Calculated properties

Compound, Space group, Case, Functional, Remark, Result
SrScIn, -, "(100) surface slab, approximately 7 Å thick, indexed in the unit cell of the ordered structure", HSEsol, -, computed energy gap 0.00 eV
Mg3MnN3, Cmcm, "C substituting for N (6-fold site), 1 in 12", HSE06 hybrid DFT, -, lattice parameter a 7.799 Å; lattice parameter b 9.629 Å; lattice constant c 4.321 Å; ⟨dNN⟩ at the dopant site 1.672 Å; volumetric strain based on volume per atom 0.619 %
In₂Ga₃AsSb₄, "Imm2, no. 44", "neutral V_In defect (next to 2 As and 2 Sb), 30-atom supercell, referenced to the pure elements", HSE06 hybrid DFT, doubtful: it includes the strain energy of another functional's geometry, E_f 3.20 eV
MnCu₄S₅, "I4̄, no. 82", "(100) face, 16.2 Å slab", r2SCAN meta-GGA, -, density of states within about 0.2 eV of the Fermi energy 0.663 states/eV per atom; spin polarization P close to the Fermi level 23.39 %; largest on-site spin moment 3.590 Bohr magnetons